{"compound": "Al2 In1 N4 Sc1", "space_group": "Cm, #8", "method": "LAK", "mean electron effective mass [m_e]": 0.67}
{"compound": "B1 Ga2 In1 P4", "space_group": "R3m, #160", "system": "under biaxial strain of +1% in the (0001) plane", "method": "PET-OMat-S (machine-learned potential)", "volume [Å³/atom]": 20.1}
{"compound": "SnGe", "space_group": "P-3m1", "system": "at 1 GPa", "method": "r2SCAN meta-GGA", "density of states within about 0.2 eV of the Fermi level [states/eV per atom]": 0.190, "mean Fermi velocity [10⁵ m/s]": 4.535, "Drude plasma energy (mean over directions) [eV]": 2.265, "Drude plasma energy (in the basal plane) [eV]": 2.550, "Drude plasma energy (along c) [eV]": 1.544, "resistivity times mean free path, ρλ (mean over directions) [10⁻¹⁶ Ω m²]": 53.38}
{"compound": "Ga1 K1 Si1", "space_group": "P-6m2, #187", "method": "r2SCAN meta-GGA", "remark": "doubtful", "mean electron effective mass [m_e]": 0.50}
{"compound": "InNiCu2Sn8", "space_group": "I4/mmm", "method": "GGA-PBEsol", "formation energy [eV/atom]": 0.00}
{"compound": "Mg2Mn2SeTe3", "space_group": "P-4m2", "method": "PET-OMat-S (machine-learned potential)", "remark": "not the ground state; without LO-TO splitting", "highest zone-center phonon frequency [cm-1]": 285}
{"compound": "Au3 Ni1 Sr2 Zn4", "space_group": "Amm2, #38", "method": "AM05", "volume [Å³/atom]": 20.0}
{"compound": "Cl6 Cs1 In1 Tl2", "space_group": "R3, #146", "method": "GGA-PBEsol", "elastic constant C13 [GPa]": 13.05, "elastic constant C33 [GPa]": 15.82, "elastic constant C44 [GPa]": 5.75, "Poisson's ratio (Hill average)": 0.400, "longitudinal speed of sound in a polycrystal [km/s]": 2.236, "transverse speed of sound in a polycrystal [km/s]": 0.913}
{"compound": "Sr2Mg2HfScPt4", "space_group": "C222", "method": "PBEsol+SOC", "density of states within about 0.4 eV of the Fermi level [states/eV per atom]": 0.541}
{"compound": "Cs1 Na2 O6 Rb1 Ti2", "space_group": "Amm2, #38", "system": "+3.6% uniaxial deformation along [100]", "method": "r2SCAN+D3(BJ)", "volume [Å³/atom]": 15.4}
{"compound": "AlSb (aluminum antimonide)", "space_group": "P42/mnm, #136", "system": "-0.5% uniaxial deformation along [110]", "method": "HSE06 hybrid DFT", "calculated smallest direct gap [eV]": 1.517, "energy relative to the unstrained cell [meV/atom]": 0.137, "uniaxial stress, positive in tension [GPa]": -0.274, "experiment": "unstrained AlSb (F-43m): smallest direct gap 2.15 eV"}
{"compound": "Mg1 Se2 Te1 Zn2", "space_group": "Imm2, #44", "method": "GGA-PBEsol", "lowest optical phonon at the zone centre (negative if imaginary) [cm⁻¹]": 51.46}
{"compound": "Al1 Nb2 W3", "space_group": "R-3m, #166", "method": "GGA-PBEsol", "elastic constant C33 [GPa]": 384.9, "elastic constant C44 [GPa]": 87.75, "Drude plasma energy (in the basal plane) [eV]": 4.319, "resistivity times mean free path, ρλ (mean over directions) [10⁻¹⁶ Ω m²]": 13.19, "resistivity times mean free path, ρλ (in the basal plane) [10⁻¹⁶ Ω m²]": 12.65, "resistivity times mean free path, ρλ (along c) [10⁻¹⁶ Ω m²]": 14.39}
{"compound": "Cl2 Se1 Zn2", "space_group": "P-3m1, #164", "method": "PBEsol+D3", "remark": "doubtful", "hole mass (harmonic mean over directions) [m_e]": 0.371}
{"compound": "CaCuGa2Si", "space_group": "Imm2", "method": "r2SCAN meta-GGA", "density of states within about 0.2 eV of the Fermi level [states/eV per atom]": 0.194, "Drude plasma energy (mean over directions) [eV]": 4.816, "resistivity times mean free path, ρλ (mean over directions) [10⁻¹⁶ Ω m²]": 19.74}
{"compound": "Cd1 Li2 Rb2 Se4 Zn1", "space_group": "C222, #21", "method": "SCAN+rVV10", "volume [Å³/atom]": 25.0}
{"compound": "MgCN2", "space_group": "P63/mmc", "system": "+2.25% shear strain between [1-100] and [0001]", "method": "r2SCAN meta-GGA", "static dielectric constant": 8.1}
{"compound": "K2CdSnCl6", "space_group": "R-3", "method": "HSE06 hybrid DFT", "formation energy [eV/atom]": -1.52}
{"compound": "ordered Ga0.6Al0.4As", "space_group": "R3m, #160", "method": "PET-OMat-S (machine-learned potential)", "volume [Å³/atom]": 23.7}
{"compound": "Cd6 S5 Te1", "space_group": "Cm, #8", "method": "PBEsol+D3", "hole mass (harmonic mean over directions) [m_e]": 0.227}
{"compound": "Hf1 O6 Sn1 Sr2", "space_group": "C2/m, #12", "system": "at the lattice parameters of Sr2TiSnO6", "method": "DD-r2SCANH", "calculated band gap [eV]": 7.97}
{"compound": "Co1 Ge1 Sn1", "space_group": "F-43m, #216", "method": "GGA-PBEsol", "formation energy [eV/atom]": -0.12}
{"compound": "BeCd3SeTe3", "space_group": "P3m1", "method": "GGA-PBEsol", "formation energy [eV/atom]": -0.36}
{"compound": "B1 C1 Rb1", "space_group": "P63/mmc, #194", "method": "GGA-PBEsol", "lowest optical phonon at the zone centre (negative if imaginary) [cm⁻¹]": 65.74, "reflectance at 589 nm [%]": 25.56, "refractive index at 589 nm": 2.190, "extinction coefficient at 589 nm": 1.262, "refractive index at 193 nm": 1.986, "extinction coefficient at 193 nm": 0.834}